Computed values

Task: estimate the HSE06+D3(BJ) result for C8H6N2O2Se4 in P-1, #2 (with the lattice vectors of C8H6N2O2S4) (remark: doubtful).
Answer: effective mass of electrons 0.57 m0

Q: What does DFT-PBEsol give for calcium nitride chloride in R-3m, #166?
A: The effective mass of electrons is 0.57 m0.